Simulation summary

HISS run on near-interfacial H_i defect in an a-Y2O3/a-SiO2 stack, d = 3.9 Å from interface 1 into a-SiO2, bonding: 1 O (q = +1), 1 Si (q = -1) (remark: one site in one model; a metastable level in HSE06; its depth differs with its charge; the same calculation in HSE06 missed its lab check) finished: Fermi level above the amorphous Y2O3 VBM at which charge states 0 and -1 have equal formation energy = 2.78 eV
HSE06 on r2SCAN geometries run on In-Ga-Zn oxide (amorphous, 1:3:6 metal atomic ratio), Ga atom (bonded to 4 O; 3.96 Å from the defect) at an O vacancy with one H 2.4 Å away (charge -1; as H on metal; the missing O was bonded to 2 In, 1 Ga and 1 Zn; the metals nearest to the vacant site are In at 1.7 Å, Ga at 1.9 Å, Zn at 2.3 Å, In at 2.6 Å and Zn at 3.4 Å) (remark: such values missed their lab check; a learned potential made the glass; it may ionize in a larger cell; metals trap two of the electrons, and in HSE06 such forms are almost never as stable as charge +1) finished: ⁷¹Ga quadrupole coupling C_Q (eQV_zz/h) = -26.7 MHz
LAK on r2SCAN+rVV10 geometries run on Sn-substituted γ-InSe (R3m, 3.12% Sn on the In site, 5.3×10²⁰ cm⁻³), bulk layered crystal, periodic array of neutral dopants, site beside 3 Se and 1 In (in its layer's upper half, along z), at the undoped r2SCAN+rVV10 lattice, site symmetry m, no spin-orbit coupling (remark: not checked against measurements; another form is close in energy, and other methods may prefer it) finished: doping-induced valence band edge shift (aligned at the host cores) = -0.020 eV, spectral weight retained by the valence band edge = 98 %, projection of the VBM state onto Sn = 0.6 %, minority-minus-majority spin splitting of the valence band maximum (VBM) = 0.011 eV
r2SCAN molecular dynamics run on bare amorphous Al2O3, one impact of a neutral 35 eV Ar atom, incident along the normal, on a line that passes 0.79 Å from O 0.6 Å below the top and 0.88 Å from Al 1.2 Å below the top, slab at 0 K, depths below the host's highest atom, negative above it (remark: one trajectory, not a mean; a learned potential made the glass) finished: ΔE_pot at 232.9 fs = 12.53 eV
ωB97M-V//PBE0-D3(BJ) run on the gas-phase reaction Zr(OtBu)4 + H2O → Zr(OH)(OtBu)3 + tBuOH (remark: not checked against measurements) finished: G(products) − G(reactants) at 298 K and 1 bar = 5 kJ mol⁻¹, G(products) − G(reactants) at 500 K and 1 bar = -3 kJ mol⁻¹, G(products) − G(reactants) at 700 K and 1 bar = -13 kJ mol⁻¹
r²SCAN run on zinc blende GaAs (F-43m), nitrogen–hydrogen defect pair (N_As–H_i), M_tot = 1 μ_B at q = 0, M_tot = 0 μ_B at q = -1, metastable state at q = 0 (remark: from an extrapolated curve; such values missed their lab check) finished: ΔE_rel at q = 0, initial geometry q = -1 = 0.76 eV
PBEsol ΔSCF on r2SCAN+rVV10 geometries run on bare W(110), N atom (bonded to 2 H and C, and to W of the surface) of intact adsorbed BuNH2, coverage 0.88 per nm² (remark: its lab check passed, but had no case like this) finished: E_B(N 1s) (E_F = 0, calibrated to one experimental line) = 400.02 eV
optB88-vdW//rev-vdW-DF2 run on CCHCHCO* dissociation into CHCHC* and CO* on Pt(111) (remark: not checked against measurements) finished: reaction energy for separately adsorbed reactants and products = -0.28 eV
ωB97M-V//r2SCAN+rVV10 run on chlorinated monoclinic HfO2(-111), with 9.2 Cl per nm², ligand transfer Cl* + Zn(CH3)2 → CH3* + ZnCl(CH3), which hands CH3 to a top Hf atom (originally bonded to 4 O and 3 Cl), 1.31 nm² cell (remark: r2SCAN+rVV10 missed its lab check on barriers; a far lower form of the product probably exists; includes the strain of a crowded layer) finished: transition-state energy relative to the adsorbed products = 0.05 eV
r2SCAN molecular dynamics run on OH-bearing amorphous InGaZnO4, rearranged, recoil ejection of OH from the surface, single 5.342 eV recoil event, entire OH fragment knocked perpendicularly away from the surface, initially held by 2 O–Zn bonds with its O atom 0.61 Å lower than the highest atom, lateral cell area 1.16 nm², 0 K (remark: a learned potential made the glass) finished: local moment μ(OH) (within atomic spheres, t = 7.12 fs) = 0.00 μ_B, local moment μ(OH) (within atomic spheres, t = 15.27 fs) = 0.00 μ_B, local moment μ(OH) (within atomic spheres, t = 24.27 fs) = 0.00 μ_B, local moment μ(OH) (within atomic spheres, t = 37.77 fs) = 0.46 μ_B, local moment μ(OH) (within atomic spheres, t = 52.77 fs) = 0.56 μ_B, local moment μ(OH) (within atomic spheres, t = 72.27 fs) = 0.60 μ_B
DD-PBE0 on HSE06 geometries run on alpha-quartz SiO2, iridium interstitial (Ir_i), charge +2, spin 1/2, about C1 symmetry, nucleus: Ir with 5 O at 2.01 to 2.47 Å, part of the defect and with the most spin (remark: transition-metal guests' couplings missed their lab check; much of the isotropic part may be the PAW potential's error; the PAW potential made test molecules' isotropic parts too large; the orbital term is left out, and may be large; the isotropic part lacks core polarization) finished: ¹⁹³Ir isotropic hyperfine coupling constant A_iso = 160 MHz
binary-encounter-Bethe (BEB) theory on G0W0 levels//ωB97X-D3(BJ) run on gaseous SnH2(NH2)2, name: diamidodihydridotin (remark: not checked against measurements) finished: peak position of the electron-impact ionization cross section = 68 eV
RPBE//rev-vdW-DF2 run on SiH3SiH2 adsorbed on Co/Si-terminated CoSi(100) precovered with 1.9 (EtCp) per nm², 1.56 nm² cell (remark: the same calculation in rev-vdW-DF2 missed its lab check on clean surfaces; the clean surface's cell may differ in width) finished: E_ads − E_ads(clean surface), positive if weaker = 0.27 eV
r2SCAN on HSE06 geometries run on C (Fd-3m), substitutional palladium (Pd_C), charge +1, spin 1/2, about C3v symmetry, nucleus: C with 3 C at 1.48 to 1.51 Å and 1 Pd at 1.85 Å, 3.11 Å from the atom with the most spin, mean of 3 alike finished: Voronoi atomic spin population ρ = 0.029 electrons
r²SCAN run on an SnS-type monolayer of Ge2STe (Ge and S above, Ge and Te below), relaxed from a polar start (remark: not checked against measurements; another form is lower than the polar one) finished: valence-band maximum (VBM) vs. vacuum above the slab = -4.758 eV, E_C − E_vac,top = -3.362 eV
r²SCAN run on ZnO (P63mc) with Bi on 1.39% of the Zn sites (5.9×10²⁰ cm⁻³), periodic array of neutral dopants, at the undoped r2SCAN lattice, no spin-orbit coupling (remark: the same calculation in HSE06 missed its lab check) finished: Burstein–Moss shift ΔE_BM (undoped host, rigid bands, same electron concentration) = 0.956 eV, optical effective mass for the same electron doping modeled by a rigid Fermi-level shift in the undoped host = 0.395 m_e, unscreened ħω_p (undoped host, rigid bands, same electron concentration) = 1.43 eV
LAK on r2SCAN geometries run on amorphous In-Ga oxide (In:Ga = 2:1), Ga atom (with a share of the trapped electrons; neighbours O at 1.85, 1.87 and 1.89 Å; nearest metal In at 2.79 Å; 1.69 Å from the defect) at an O vacancy (charge 0; the missing O was bonded to 2 In and 1 Ga; nearest metals In at 1.6 Å, Ga at 1.7 Å, In at 2.6 Å, In at 3.3 Å and In at 3.6 Å) (remark: such values missed their lab check; a learned potential made the glass; the sign means little, as η is near 1) finished: ⁷¹Ga quadrupole coupling C_Q (eQV_zz/h) = 10.3 MHz, EFG asymmetry parameter η = 0.98
optB86b-vdW run on bilayer of H-MoSeTe (Te-Mo-Se from the bottom) on H-MoSeTe (Se-Mo-Te from the bottom) in AbA CbC stacking, atomic planes listed from the bottom, A/B/C for anions and a/b/c for cations (remark: not checked against measurements) finished: interlayer shear phonon frequency with the layers treated as rigid = 7.4 cm⁻¹, rigid-layer LBM frequency = 23.5 cm⁻¹
harmonic transition-state theory on optB88-vdW//rev-vdW-DF2 run on reaction of adsorbed RhCl(CO)2 with adsorbed Al to give adsorbed Rh(CO)2 and adsorbed AlCl on Rh(211) pre-covered with 5.6 Al atoms per nm², lateral cell area: 1.07 nm² (remark: the same calculation in rev-vdW-DF2 missed its lab check on clean surfaces' barriers; a ligand is bound by another atom than usual; an adsorbed state may be short-lived; it may split as it lands; may be too fast, as any rise to the separated fragments isn't counted) finished: log10 k_fwd (s⁻¹ per site, unit coverages) at 200 °C = 11.2, log10 k_fwd (s⁻¹ per site, unit coverages) at 300 °C = 11.5, log10 k_fwd (s⁻¹ per site, unit coverages) at 400 °C = 11.7
r²SCAN run on monoclinic Ga2O3, calcium–zinc defect pair (Ca_Ga–Zn_Ga), most favourable atomic arrangement for each defect charge (remark: the pair may not be bound; not checked against measurements) finished: minimum principal component of the elastic dipole tensor, charge state -2, Fermi level at the valence band maximum (positive for expansion) = 16.6 eV, intermediate principal component of the defect elastic dipole in charge state -2, Fermi energy at the valence-band maximum, positive for a defect that expands the host = 17.9 eV, maximum principal elastic dipole, charge -2, E_F − E_VBM = 0 (positive for expansion) = 20.5 eV
LAK on r2SCAN geometries run on manganese-doped InP (F-43m) with a dopant concentration of 6.1×10²⁰ atoms/cm³ (3.12% of the indium replaced), periodic neutral doping, host r2SCAN-rVV10 lattice, site symmetry -43m, without spin-orbit coupling (remark: not checked against measurements; the mass is rough, as the band is strongly mixed) finished: carrier group velocity at the Fermi surface divided by that of the pristine host band, corrected for the array's zone folding = 0.92
RPBE//r2SCAN+rVV10 run on otherwise H-covered Si(110), reaction SiCl4(g) → SiCl3* + Cl* (dissociative adsorption) at two top atoms that face each other across a trough (bare Si and bare Si), 1.25 nm² cell (remark: r2SCAN+rVV10 missed its lab check on barriers) finished: energy barrier measured from the adsorbed state = 0.74 eV, transition state energy with respect to the isolated reactants = 0.94 eV, reverse reaction barrier = 2.19 eV, energetic span of the reaction path (largest rise from any state to a later one) = 0.94 eV
HSE06 run on wurtzite GaN, aluminum–calcium defect pair (Al_Ga–Ca_Ga), charge 0, spin 1/2, about C1 symmetry, nucleus: Ga with 4 N at 1.93 to 1.95 Å, 3.38 Å from the atom with the most spin (remark: the isotropic part lacks core polarization) finished: smallest-magnitude principal value of the ⁶⁹Ga hyperfine tensor = -10.3 MHz, middle principal value of A(⁶⁹Ga) by magnitude = -11.7 MHz, gallium-69 hyperfine parameter along the principal axis of strongest coupling = -12.1 MHz
HSE06 run on 4H-SiC (P63mc), phosphorus–vacancy defect pair (P_C–Vac_C), C(h)–C(h) pair, M = 1 μB (q = 0), M = 0 μB (q = -1) (remark: one charge is never the lowest (negative U)) finished: mass-weighted structural difference ΔQ = (Σ m_i ΔR_i²)^½ between charge states 0 and -1 = 2.74 amu^½ Å, maximum atomic displacement between charge states 0 and -1 = 0.45 angstrom